Computed values

Task: estimate the r²SCAN result for a Zn atom (bonded to 4 O; 3.16 Å from the defect) at interstitial H (charge -1; as a hydroxyl; nearest metals Zn at 2.4 Å, Zn at 2.5 Å, Ga at 2.5 Å, Zn at 2.9 Å and Zn at 3.1 Å) in a-InGaZnO4 model prepared by cooling at 270 K/ps (remark: such values missed their lab check; a learned potential made the glass; metals trap two of the electrons, and in HSE06 such forms are almost never as stable as charge +1).
Answer: ⁶⁷Zn C_Q 13.2 MHz and η (EFG) 0.64